Task: estimate the r2SCAN+rVV10 result for Pmmn Ag3Sn(100) on R-3m SrZrN2(10-14) (remark: this method failed a lab check: work of separation).
Answer: W$_{sep}$ 0.96 J m⁻²

Q: What does r2SCAN+rVV10 give for a Sr(001)/SnO$_2$(100) stack (remark: this method failed its lab check)?
A: The W$_{sep}$ is 2.62 J m⁻², the work of adhesion (limited to the metal's work of cohesion) is 0.84 J m⁻² and the contact angle is 0 degrees.

Q: What does r2SCAN+rVV10 give for a Li(110)/TaN-terminated Ta$_2$N(−12−11) stack?
A: The W$_{sep}$ is 2.23 J m⁻², the work of adhesion (limited to the metal's work of cohesion) is 1.10 J m⁻², the contact angle is 0 degrees and the equilibrium interface separation d$_{eq}$ is 2.13 Å.

Q: What does r2SCAN+rVV10 give for P63/mmc Ti2AlN(0001) on P-3m1 Pd3P2S8(0001) (remark: this method failed a lab check: work of separation)?
A: The W$_{sep}$ is 1.85 J m⁻².

Task: estimate the r2SCAN+rVV10 result for a CuZn(110)/YF$_3$(111) stack (remark: this method failed a lab check: a work of adhesion's change between two substrates).
Answer: W$_{sep}$ 0.48 J m⁻², work of adhesion (limited to the metal's work of cohesion) 0.48 J m⁻² and contact angle 135 degrees

Task: estimate the r2SCAN+rVV10 result for a CuPd(110)/YOF(0001) stack (remark: this method failed a lab check: a work of adhesion's change between two substrates).
Answer: W$_{sep}$ 0.57 J m⁻², work of adhesion (limited to the metal's work of cohesion) 0.57 J m⁻² and contact angle 135 degrees

Q: What does r2SCAN+rVV10 give for a film of BaCu$_2$O$_2$(100) [I4$_1$/amd] on Zn$_2$PN$_3$(100) [Cmc2$_1$]?
A: The W$_{sep}$ is 1.67 J m⁻², the minimum interfacial distance is 1.87 Å and the interface dipole is -1.91 eV.

Q: What does r2SCAN+rVV10 give for a film of AuSn(10-10) [P6$_3$/mmc] on Sr$_2$ZnN$_2$(110) [I4/mmm] (remark: this method failed a lab check: work of separation)?
A: The W$_{sep}$ is 1.05 J m⁻².

Q: What does r2SCAN+rVV10 give for a film of ScRh$_3$(110) [Pm-3m] on SnSb$_2$Te$_4$(0001) [R-3m] (remark: this method failed a lab check: work of separation)?
A: The W$_{sep}$ is 2.54 J m⁻².

Task: estimate the r2SCAN+rVV10 result for a film of CrSb(10-10) [P6$_3$/mmc] on CaMg$_2$N$_2$(10-11) [P-3m1] (remark: this method failed a lab check: work of separation).
Answer: W$_{sep}$ 1.08 J m⁻²

Task: estimate the r2SCAN+rVV10 result for a film of Ag$_2$ZnSnS$_4$(001) [I-42m] on GaN(11-20) [P6$_3$mc].
Answer: W$_{sep}$ 1.17 J m⁻², minimum interfacial distance 2.17 Å and interface dipole -0.78 eV

Q: What does r2SCAN+rVV10 give for a Pt(111)/RuO$_2$(101) stack?
A: The W$_{sep}$ is 1.95 J m⁻², the work of adhesion (limited to the metal's work of cohesion) is 1.95 J m⁻², the contact angle is 94 degrees and the equilibrium interface separation d$_{eq}$ is 1.88 Å.

Task: estimate the r2SCAN+rVV10 result for a film of Zr$_5$Si$_3$(10-10) [P6$_3$/mcm] on Ca$_3$PN(110) [Pm-3m] (remark: this method failed a lab check: work of separation).
Answer: W$_{sep}$ 1.51 J m⁻²

Task: estimate the r2SCAN+rVV10 result for a film of ErMg(110) [Pm-3m] on SrAl$_4$O$_7$(001) [C2/c] (remark: this method failed a lab check: work of separation).
Answer: W$_{sep}$ 1.73 J m⁻²

Task: estimate the r2SCAN+rVV10 result for a film of Co$_2$AlSi$_2$(01-11) [P-3m1] on GeSb$_2$Te$_4$(0001) [R-3m] (remark: this method failed a lab check: work of separation).
Answer: W$_{sep}$ 0.83 J m⁻²

Task: estimate the r2SCAN+rVV10 result for a film of ZrNi$_3$(0001) [P6$_3$/mmc] on Mo(111) [Im-3m].
Answer: W$_{sep}$ 3.94 J m⁻², minimum interfacial distance 2.36 Å and work function of ZrNi$_3$ minus that of Mo 0.71 eV

Q: What does r2SCAN+rVV10 give for a film of NbPd$_3$(112) [I4/mmm] on Ti$_2$O$_3$(01-12) [R-3c]?
A: The W$_{sep}$ is 2.59 J m⁻², the minimum interfacial distance is 2.08 Å and the work function of NbPd$_3$ minus that of Ti$_2$O$_3$ is 1.98 eV.

Task: estimate the r2SCAN+rVV10 result for a CoAl(110)/MoB$_2$(10−14) stack.
Answer: W$_{sep}$ 3.70 J m⁻², work of adhesion (limited to the metal's work of cohesion) 3.70 J m⁻², contact angle 67 degrees and equilibrium interface separation d$_{eq}$ 1.66 Å

Q: What does r2SCAN+rVV10 give for a Bi(0001)/diamond-structured C(110) stack (remark: this method failed its lab check)?
A: The W$_{sep}$ is 1.86 J m⁻², the work of adhesion (limited to the metal's work of cohesion) is 0.62 J m⁻² and the contact angle is 0 degrees.
As measured, Bi on C (graphite) has a work of adhesion of 0.095 J/m² (liquid metal, contact angle).

Task: estimate the r2SCAN+rVV10 result for P-4m2 Si3Ge(210) [diamond structure (310)] on P42/mnm MnO2(100).
Answer: W$_{sep}$ 2.55 J m⁻², minimum interfacial distance 1.63 Å and interface dipole -2.00 eV

Task: estimate the r2SCAN+rVV10 result for an Al(111)/C49-structured TiSi$_2$(111) stack.
Answer: W$_{sep}$ 1.92 J m⁻², work of adhesion (limited to the metal's work of cohesion) 1.92 J m⁻², contact angle 30 degrees and equilibrium interface separation d$_{eq}$ 1.90 Å

Task: estimate the r2SCAN+rVV10 result for a film of RbAlF$_4$(100) [P4/mbm] on NdNbO$_4$(110) [C2/c].
Answer: W$_{sep}$ 0.93 J m⁻², minimum interfacial distance 2.42 Å and interface dipole -0.02 eV

Task: estimate the r2SCAN+rVV10 result for a film of Sb$_2$Te$_2$Se(0001) [R-3m] on BaGeO$_3$(001) [P2$_1$2$_1$2$_1$].
Answer: W$_{sep}$ 0.29 J m⁻², minimum interfacial distance 3.08 Å and interface dipole 0.50 eV

Task: estimate the r2SCAN+rVV10 result for a film of Cr$_2$O$_3$(01-12) [R-3c] on Si$_3$Ge(112) [P-4m2] [diamond structure (110)].
Answer: W$_{sep}$ 1.73 J m⁻², minimum interfacial distance 1.73 Å and interface dipole -0.97 eV